DFT results

Sc2Co3Ni5 (P3m1)
functional: r2SCAN
mean atomic volume: 13 Å3/atom

Cs2MgAu4 (Pnma)
functional: r2SCAN
D_calc: 7.85 g/cc
E_hull (compound itself excluded from the hull): 105 meV per atom
E_coh: 2.69 eV/atom
density of states at the Fermi energy: 0.17 per eV per atom